{"compound": "Hf2NbCN2", "space_group": "I4mm, #107", "system": "Ti_Hf (next to 4 C and 2 N), 1 in 10", "method": "TM", "remark": "doubtful: it includes the strain energy of another functional's geometry", "energy of substitution [eV]": 0.1}
{"compound": "Ca2CuZn4Ge3", "space_group": "C222, #21", "system": "As_Ge (4-fold site), 1 in 9", "method": "PET-OMat-S (machine-learned potential)", "energy of substitution [eV]": -0.2}
{"compound": "Sr2RuH6", "space_group": "Fm-3m, #225", "system": "(110) facet, 10.6 Å film", "method": "TM", "ionization energy [eV]": 3.9}
{"compound": "In2TeSe", "space_group": "R-3m", "system": "S substituting for Se, 1 in 7", "method": "hybrid DFT (HSE06)", "N(E) within ~0.4 eV of E_F [states/eV per atom]": 0.418}
{"compound": "K2N2F", "space_group": "P-1", "system": "Si substituting for N, 1 in 14", "method": "DFT (r2SCAN)", "a-axis length [Å]": 3.802, "length of lattice vector b [Å]": 4.042, "c-axis lattice parameter [Å]": 7.352, "average nearest-neighbor distance at the doped site [Å]": 1.604, "volume change per atom [%]": 5.092}
{"compound": "U2PdS4", "space_group": "Fdd2, #43", "system": "H_i^{0}, 28-atom cell", "method": "DFT (PBEsol)", "largest displacement magnitude among host-lattice atoms [Å]": 0.132}
{"compound": "beta′-Mg9Si5", "system": "Mn_Si (site 3 of 3), 1 in 10", "method": "DFT (r2SCAN)", "a-axis length [Å]": 7.281, "c-axis lattice parameter [Å]": 11.89, "avg. dopant–NN distance (9 neighbors) [Å]": 2.929, "volume change per atom [%]": 0.603}
{"compound": "Ga3AlAs2Sb2", "space_group": "P1, #1", "system": "Ga_As^{0} (next to 1 Al and 3 Ga), 32-atom cell", "method": "r2SCAN+D4", "remark": "doubtful: the moment doesn't fit the electron count, so bands are partly filled on this k-mesh", "total spin moment m_s of the cell [μB]": 0.845, "maximum local spin moment [μB]": 0.117}